Simulation summary

| Compound | Symmetry | Case | Method | Remark | Density of states within about 0.4 eV of the Fermi energy [states/eV per atom] |
|---|---|---|---|---|---|
| boron carbide (B₁₃C₂) | - | In_{B} (next to 2 C), 1 in 26 | PBEsol | - | 0.124 |
| Ba3CaNi | R-3m | - | LDA | - | 0.902 |
| Nb6 O1 | No. 12 | V_{O} (q = 0), 28-atom cell | r²SCAN | - | 0.850 |
| Cu1 Pd2 Sc1 | No. 123 | Co_{Cu}, 1 in 8 | PBEsol | doubtful | 0.188 |
| W4AlSe8 | F-43m | - | HSE03 | - | 0.553 |
| δ-Ni₅Ga₃ | - | Pb_{Ga} (next to 4 Ga and 8 Ni), 1 in 12 | PBEsol | - | 0.498 |
| La2 O1 Y2 | No. 123 | Y_{La} (q = 0), 30-atom cell | PBEsol | - | 1.006 |
| Zr3Zn3N | Fd-3m | As substituting for Zn (6-fold site), 1 in 12 | HSE12s | - | 0.490 |
| Au3 Ga1 Mg4 | No. 123 | Si_{Ga}, 1 in 4 | PBEsol | - | 0.312 |
| C2 Hf2 N3 Zr3 | No. 160 | - | vdW-DF-cx | doubtful | 0.223 |
| Ni1 P1 V1 | No. 189 | - | r²SCAN | - | 0.854 |
| Mo1 N1 | No. 221 | Bᵢ (q = 0), 24-atom cell | r²SCAN | - | 0.429 |
| S4 Se4 Ta1 W3 | No. 8 | As_{Se} (site 4 of 4), 1 in 8 | HSE06+D3(BJ) | - | 0.194 |
| Al1 Au2 Ti1 | No. 225 | Pt_{Au}, 1 in 16 | HSE06 | - | 0.338 |
| Cu1 Ge2 Zr1 | No. 129 | Si_{Ge} (4-fold site), 1 in 16 | r²SCAN | - | 0.361 |
| La1 Ni3 Zn2 | No. 63 | - | r²SCAN | - | 0.702 |
| ordered CdSe₀.₅Te₀.₅ | No. 129 | Ga_{Cd} (next to 1 Se and 5 Te), 25% Ga | MS1 | - | 0.168 |
| Ca2 Sb3 Sr3 | No. 193 | - | r²SCAN | - | 0.285 |
| Al2 C1 V3 | No. 213 | - | MS-PBEl | - | 0.499 |
| Al4 Ca2 Ir1 Pt3 | No. 21 | Si_{Al} (site 1 of 3), 1 in 12 | PBEsol | - | 0.424 |
| Co1 Ru1 Si2 Zr2 | No. 12 | - | LDA | - | 0.587 |
| Al4 As3 N1 | No. 5 | V_{As} (q = 0) (site 2 of 2), 48-atom cell | optB86b-vdW | - | 0.162 |
| In7 Mg1 | No. 225 | Al_{Mg}, 1 in 4 | PBEsol | doubtful | 0.525 |
| Al2 Ga1 Hf1 | No. 139 | Zn_{Al}, 1 in 18 | HSE06 | - | 0.261 |